Computed values

| formula | system | theory | remark | ionic contribution to the polarization based on formal charges [μC/cm2] |
|---|---|---|---|---|
| rutile TiO2 with 2 Y for Ti and 1 W for Ti in 16 formula units | lowest arrangement found, stress-free, space group P1, the ideal rutile cell's axes a ≤ b | DFT-LDA | not checked against measurements; the rutile cell can't hold a distortion that may lower it; the cell is polar, so this may be a frozen ferroelectric's response; undoped rutile TiO2 comes out much too soft; includes local shifts around the defects | 8.0 |
| TiO₂ (anatase, 16 f.u.) with Gd on 1 of the Ti sites and F on 1 of the O sites | lowest arrangement found, stress-free, space group Pm, the ideal anatase cell's axes a ≤ b | r2SCAN+rVV10 | not checked against measurements; functionals give different space groups; the cell is polar, so this may be a frozen ferroelectric's response; includes local shifts around the defects | 2.2 |